Calculated properties

compound	space group	functional	B_0 [GPa]
HfZrTiNi2Pd2As4	Pm	DFT-r2SCAN	142